Simulation summary

r2SCAN+rVV10 predicts that the etch step (*Si)2SiF2 + Cl(g) → (*Si)SiClF2 + *Si• (Cl• breaking the Si-Si back bond; once the site has reacted with 1 F2) on Si(111) with one F on each top Si atom (1.15 nm² cell) (remark: this method missed its lab check on barriers; an adsorbed atom starts beneath the surface; no saddle was found; semilocal DFT tends to lower or remove radicals' barriers) has an activation barrier (from the start of the path) of 0.00 eV.
r2SCAN on r2SCAN+rVV10 geometries gives the reaction Si-O + NH3 → Si-NH2 + H-O of one molecule with one Si-O bond in low-density a-SiO₂ (at the bond with the lowest transition state found) (remark: barely checked against measurements; the glass is a bond-switching model; probably about 0.2 eV too low, to judge by coupled cluster on molecules) an activation barrier (from the molecule's lowest state beside the bond) of 1.41 eV.
HSE06-D3(BJ)//r2SCAN+rVV10 gives the etch step CF4(g) → CF3 (on 1 O and 1 Ti) + F (on 1 Ti), with the surface's Ti-O parted (CF4 breaking its C-F bond) on bare anatase TiO2(001) (1.28 nm² cell) (remark: not checked against measurements; a higher saddle may lie on the way; the saddle covers only a later part of the step; the surface is metastable, as it has a lower form) an activation barrier (from the adsorbed state) of 1.82 eV, a transition-state energy (relative to the separated reactants) of 1.64 eV and an overall barrier (largest rise from any state to a later one) of 1.82 eV.
HSE06-D3(BJ)//r2SCAN+rVV10 with a CCSD(T) cluster correction gives the etch step (*N)SiF3 + CHF3(g) → *N(CHF2) + SiF4(g) (CHF3 breaking the last Si-N back bond; once the site has reacted with 2 HF) on β-Si3N4(0001) with 6.0 NH2 and 6.0 NH per nm² (1.50 nm² cell) (remark: r2SCAN+rVV10 missed its lab check on barriers) an activation barrier (from the adsorbed state) of 3.75 eV, a transition-state energy (relative to the separated reactants) of 3.43 eV, a reverse barrier (from the adsorbed products) of 4.18 eV and an overall barrier (largest rise from any state to a later one, desorption included) of 3.75 eV.
r2SCAN+rVV10 predicts that the ligand transfer F* + HI → I* + HF, which hands I to a top Al atom (originally bonded to 5 F) on α-phase AlF₃(11-20) (1.39 nm² cell) (remark: this method missed its lab check on barriers) has an activation barrier (from the adsorbed state) of 0.45 eV, a transition-state energy (relative to the separated reactants) of -0.17 eV and a reverse barrier (from the adsorbed products) of 0.57 eV.
RPBE//r2SCAN+rVV10 predicts that the etch step (*Ge)(*GeF)GeF2 + HCl(g) → (*Ge)GeClF2 + *GeHF (HCl breaking the Ge-Ge chain bond; once the site has reacted with 1 F2) on F-terminated Ge(110) (one F per surface Ge atom) (1.36 nm² cell) (remark: r2SCAN+rVV10 missed its lab check on barriers) has an activation barrier (from the adsorbed state) of 1.30 eV, a transition-state energy (relative to the separated reactants) of 1.33 eV and a reverse barrier of 0.69 eV.
r2SCAN+rVV10 predicts that the reaction Si-O + H2 → Si-H + H-O of one molecule with one Si-O bond in amorphous La₂Si₂O₇ network (mean over 3 typical bonds) (remark: barely checked against measurements; a learned potential made the glass; probably about 0.2 eV too low, to judge by coupled cluster on molecules; the search is unsure in glasses with a metal; at some sites the attacked bond doesn't fully break; includes the molecule's move from another atom, where it may react more easily) has an activation barrier (from the molecule's lowest state beside the bond) of 2.05 eV.
HSE06-D3(BJ)//r2SCAN+rVV10 predicts that the etch step (*GeH)(*Si)2Si(OH) + HF(g) + HF(g) → (*Si)2SiF(OH) + *GeH2 + HF(g) (HF breaking the Si-Ge dimer bond, with a second HF as the proton's relay) on Si₀.₅Ge₀.₅(100) with each Si–Ge dimer capped by OH at Si and H at Ge, alternating sides along the row (at the Si that starts bonded to O at 1.66, Si at 2.35, Si at 2.36 and Ge at 2.47 Å, whose 2.47 Å bond breaks, 1.22 nm² cell) (remark: r2SCAN+rVV10 missed its lab check on barriers; a higher saddle may lie on the way; one random arrangement of the alloy) has an activation barrier (from the adsorbed state) of 1.73 eV, a transition-state energy (relative to the separated reactants) of 0.41 eV and a reverse barrier (from the adsorbed products) of 2.13 eV.
RPBE//r2SCAN+rVV10 predicts that the reaction O-H* + SiH3(NiPr2) → O-SiH3* + HNiPr2 (first ligand exchange) on hydroxylated monoclinic ZrO2(-111), with 2.3 terminal OH, 2.3 bridging OH and 2.3 H2O per nm² (1.33 nm² cell) (remark: r2SCAN+rVV10 missed its lab check on barriers; other bonds change too) has an activation barrier (from the adsorbed state) of 0.12 eV, a transition-state energy (relative to the separated reactants) of 1.09 eV and a reverse barrier (from the adsorbed products) of 0.72 eV.
rev-vdW-DF2//r2SCAN+rVV10 predicts that the reaction SiH3* → SiH2* + H* (decomposition of an adsorbed fragment; the group's H moves to a surface Ge atom that is three or more bonds from its site, and its Si atom bonds to a surface Ge atom that is two bonds from its site) at the two atoms of one dimer (Ge-SiH3 and Sn-H) on Ge(001)-(2×1) with no spectator adsorbates around the reaction site (2.56 nm² cell) (remark: r2SCAN+rVV10 missed its lab check on barriers; a bare dimer is flat rather than buckled in some state; a spin crossing wasn't calculated; a structure isn't fully relaxed) has an activation barrier of 1.36 eV and a reverse barrier of 0.77 eV.
HSE06-D3(BJ)//r2SCAN+rVV10 with a ωB97M-V cluster correction gives the etch step (*C)2(*CH)CH + HF(g) → (*C)(*CH)CHF + *CH (HF breaking the C-C back bond) on (2×1)-reconstructed diamond(100), dimer atoms each terminated by one H (1.01 nm² cell) (remark: r2SCAN+rVV10 missed its lab check on barriers) an activation barrier (from the adsorbed state) of 4.75 eV, a transition-state energy (relative to the separated reactants) of 4.65 eV, a reverse barrier of 1.22 eV and an overall barrier (largest rise from any state to a later one) of 4.75 eV.
r2SCAN+rVV10 gives the reaction O-SiH3* + H2O → O-SiH2(OH)* + H2 (co-reactant's ligand exchange; following O-H* + SiH3(NiPr2) → O-SiH3* + HNiPr2; the grafted Si is bonded to two O of the surface) on hydroxylated monoclinic HfO2(-111), with 2.3 terminal OH and 2.3 bridging OH per nm² (1.31 nm² cell) (remark: this method missed its lab check on barriers; a higher saddle may lie on the way; the barrier may be largely the molecule's release from another site) an activation barrier (from the adsorbed state) of 1.12 eV and a transition-state energy (relative to the separated reactants) of -0.31 eV.
RPBE//r2SCAN+rVV10 predicts that the reaction O-H* + O-Y(C5H5)2* → (O)2Y(C5H5)* + CpH (later ligand exchange; following O-H* + YCp3 → O-Y(C5H5)2* + CpH; the grafted Y is bonded to one O and one OH of the surface) on bixbyite Y₂O₃(111) with a bridging hydroxyl coverage of 3.1 OH/nm² (1.94 nm² cell) (remark: r2SCAN+rVV10 missed its lab check on barriers) has an activation barrier of 1.58 eV and a reverse barrier (from the adsorbed products) of 0.26 eV.
RPBE//r2SCAN+rVV10 gives the reaction C (second layer) + Si (top layer) → C (top layer) + Si (second layer) (direct exchange between the top two layers; the two bonded atoms swap places directly, with no adatom or vacancy to help) on clean silicon (001) surface with a 2×1 reconstruction (2.36 nm² cell) (remark: not checked against measurements; a bare dimer is flat rather than buckled in some state; a structure isn't fully relaxed; its electronic state is in doubt; the reference surface relaxed to a lower form) an activation barrier (largest rise from a minimum to a saddle) of 1.89 eV and a reverse barrier (largest rise from a minimum to a saddle) of 2.25 eV.
r2SCAN+rVV10 gives the ligand transfer F* + SiI(CH3)3 → I* + SiF(CH3)3, which hands I to a top Li atom (originally bonded to 5 F) on LiF(100) slab (1.18 nm² cell) (remark: this method missed its lab check on barriers) an activation barrier (from the adsorbed state) of 1.33 eV, a transition-state energy (relative to the separated reactants) of 0.97 eV and a reverse barrier (from the adsorbed products) of 0.89 eV.
RPBE//r2SCAN+rVV10 gives the ligand transfer F* + GeCl4 → Cl* + GeFCl3, which hands Cl to a top Al atom (originally bonded to 2 O and 2 F) on fluorinated alpha-Al₂O₃(0001), 10.2 F/nm² (1.37 nm² cell) (remark: r2SCAN+rVV10 missed its lab check on barriers; the starting site has a lower form) an activation barrier (from the adsorbed state) of 0.44 eV, a transition-state energy (relative to the separated reactants) of 0.99 eV and a reverse barrier (from the adsorbed products) of 0.22 eV.
r2SCAN+rVV10 gives the reaction O-In(NMe2)2* + H2O → O-In(NMe2)(OH)* + HNMe2 (co-reactant's ligand exchange; following O-H* + In(NMe2)3 → O-In(NMe2)2* + HNMe2; the grafted In is bonded to two O of the surface) on bixbyite In₂O₃(111) with a bridging hydroxyl coverage of 3.4 OH/nm² (1.78 nm² cell) (remark: this method missed its lab check on barriers; a higher saddle may lie on the way; the barrier may be largely the molecule's release from another site) an activation barrier (from the adsorbed state) of 0.77 eV, a transition-state energy (relative to the separated reactants) of -0.56 eV, a reverse barrier (from the adsorbed products) of 0.42 eV and an overall barrier (largest rise from any state to a later one, desorption included) of 1.23 eV.
rev-vdW-DF2//r2SCAN+rVV10 predicts that the reaction CoCp(CO)2 → Co(C5H5)(CO)* + CO* (dissociative adsorption) on clean (111) surface of Pt (1.07 nm² cell) (remark: r2SCAN+rVV10 missed its lab check on barriers; a structure isn't fully relaxed; its electronic state is in doubt) has an activation barrier (from the adsorbed state) of 0.36 eV, a transition-state energy (relative to the separated reactants) of -2.29 eV and a reverse barrier of 0.58 eV.
RPBE//r2SCAN+rVV10 predicts that the reaction Ti(NMe2)4 → Ti(NMe2)3* + NMe2* (dissociative adsorption) on clean (0001) surface of Ti (1.19 nm² cell) (remark: r2SCAN+rVV10 missed its lab check on barriers; a higher saddle may lie on the way; its electronic state is in doubt; r2SCAN+rVV10's magnetism here may be an artefact; the saddle covers only a later part of the step) has an activation barrier (from the start of the path) of -0.05 eV, a transition-state energy (relative to the separated reactants) of 0.15 eV and an overall barrier (largest rise from any state to a later one) of 0.20 eV.